First-principles data

A Ga atom (bonded to 4 O; 3.95 Å from the defect) at interstitial H (charge +1; as a hydroxyl; nearest metals Zn at 2.4 Å, In at 2.6 Å, In at 2.9 Å, In at 3.1 Å and Ga at 3.2 Å) in amorphous InGaZnO4 of low density (5.24 g/cm³) was studied in LAK on r²SCAN geometries (remark: such values missed their lab check; a learned potential made the glass), where its ⁷¹Ga quadrupole coupling C_Q (eQV_zz/h) equals 18.6 MHz.
Within ωB97M-V//r²SCAN+rVV10 with a CCSD(T) cluster correction, the etch step (*O)2(*SiCl)SiCl + HCl(g) → (*O)2SiCl2 + *SiHCl (HCl breaking the Si-Si dimer bond; O inserted in two of its back bonds) on Si(100)-(2×1):Cl with one Cl on each dimer atom (cell area 1.18 nm²) (remark: r2SCAN+rVV10 missed its lab check on barriers) is found to have an Ea from the adsorbed state of 2.07 eV, a transition-state energy relative to the separated reactants of 1.94 eV, an Ea,rev of 2.80 eV and an overall barrier (largest rise from any state to a later one) of 2.07 eV.
near-interface H interstitial in the o-HfO2(100)/a-SiO2 stack (d = 0.8 Å from interface 2 into a-SiO2, bonding: 1 O (q = +1), 2 Hf (q = -1)) was studied in DFT-HSE06 (remark: one site in one model; the H stays a proton, with its electrons on the stack's own atoms), where its total spin magnetic moment (q = 0) equals 1 μ_B, its shortest bond length of the H atom, to O, charge state 0 equals 1.042 Å, its net atomic charge on the H atom from IAO population analysis, charge state 0 equals 0.28 e and its Hirshfeld spin population of the most spin-polarized atom, Hf, charge state 0 equals 0.45 μ_B.
Within DD-r²SCAN, Ge(Al)-Va(O) in α-aluminium oxide (space group R-3c, No. 167) (global-minimum configuration found for each charge state) (remark: not checked against measurements) is found to have a defect relaxation volume for q = 0 of 5.3 Å3.
zirconium vacancy defect in the amorphous phase of Zr61Ni39 (site average) was studied in DFT-r2SCAN (remark: not checked against measurements; a learned potential made the glass; only 2 sites gave a value; sites were chosen for an easy hop of the host's atom), where its vacancy migration barrier via a neighboring Zr atom equals 0.37 eV.
Within rev-vdW-DF2, surface decomposition of CH3C(CH2)N* to CH3C(CH)N* + H* on the Al termination of Al3Ta(110) is found to have a C-H bond length in the transition state (breaking bond) of 1.64 Å, an abs(ν_imag) at the TS, rigid slab of 1026 1/cm, a Bader charge on the adsorbate in the transition state (net) of -2.59 e and a zero-point energy correction to the forward activation energy of -0.20 eV.
Within transition-state theory on rev-vdW-DF2//r²SCAN+rVV10, the etch step HF(g) → F (on 3 Co) + H (on 3 Co) (HF breaking its H-F bond) on bare Co(0001) (0.84 nm² cell) (remark: not checked against measurements) is found to have a common logarithm of the reaction frequency per free site in s⁻¹ at 25 °C, gas supplied at 1 Torr of 0.2, a common logarithm of the reaction frequency per free site in s⁻¹ at 250 °C, gas supplied at 1 Torr of 1.6, a common logarithm of the reaction frequency per free site in s⁻¹ at 600 °C, gas supplied at 1 Torr of 2.6 and a log10 k (k in s⁻¹) at 25 °C, starting from the adsorbed state of 6.6.
An O atom (bonded to 2 In, 1 Ga and 1 Zn; to 3 In and 1 Ga without the defect; 2.75 Å from the defect) at interstitial H (charge -1; as a hydroxyl; nearest metals Zn at 2.4 Å, Ga at 2.5 Å, In at 2.7 Å, In at 2.7 Å and In at 2.7 Å) in non-crystalline In–Ga–Zn oxide with [In]:[Ga]:[Zn] = 2:1:3 was studied in LAK on r²SCAN geometries (remark: such values missed their lab check; a learned potential made the glass; metals trap two of the electrons, and in HSE06 such forms are almost never as stable as charge +1; includes a lasting rearrangement of the glass), where its ¹⁷O QCC (C_Q) equals 3.84 MHz.
Within PBE0-D3(BJ) on r²SCAN+rVV10 geometries, the reaction Si-H + CH3OH → Si-OCH3 + H2 of one molecule with one Si-H bond in Si44N62H26 supercell representing amorphous SiN:H with 20 at% H (attack at a single representative 1.47 Å bond, on a four-coordinate Si with H at 1.47 Å and N at 1.69, 1.70 and 1.71 Å, departing H bound to 1 Si) (remark: the same calculation in r2SCAN+rVV10 missed its lab check on reaction energies; the glass is a bond-switching model) is found to have an energy change on reaction (starting from the free gas and the empty glass, by-product lost to the gas phase, negative if energetically favoured) of -0.45 eV.
Within PBEsol ΔSCF on r²SCAN+rVV10 geometries, a surface Si atom (bonded to 3 N, and to C of the adsorbate; 0.2 Å below the adsorbate-free surface's top heavy atom; one of 3 alike) beside reacted AlMe3 (split into Al (on N) and 3 × CH3 (on Si)) on bare β-Si3N4 (0001) surface (coverage = 0.67/nm2) (remark: its lab check passed, but had no case like this; the surface is metastable, as it has a lower form; other products may be lower) is found to have an EB(Si 2p3/2) (adsorbate-free surface E_vac = 0, calibrated to one experimental line) of 106.94 eV and a ΔBE(Si 2p3/2) vs. the substrate peak of 0.21 eV.
an adatom of Au on free-standing monolayer MoS2 (2H) under 2% biaxial compression was studied in rev-vdW-DF2, where its equilibrium charge state at midgap equals 0.00 e.
Within transition-state theory on optB88-vdW//r²SCAN+rVV10, the reaction Hf(OtBu)4 → C16H35HfO4* + H* (by C-H scission; Hf(OtBu)4 = tetrakis(tert-butoxo)hafnium) at a full inhibitor layer of acetic acid (bound by AcOH → C2H3O2* + ½ H2; 7.6 per nm²), less one molecule per cell, on bare Ru(0001) (1.57 nm² cell, gas at 10 Pa) (remark: not checked against measurements; assumes that the H is carried off; with estimated vibrations) is found to have a log10 of the site-normalised net rate (s⁻¹) at 150 °C, parallel reactions not considered of -18.3, a log10 of the site-normalised net rate (s⁻¹) at 250 °C, parallel reactions not considered of -16.0 and a log10 of the site-normalised net rate (s⁻¹) at 350 °C, parallel reactions not considered of -14.3.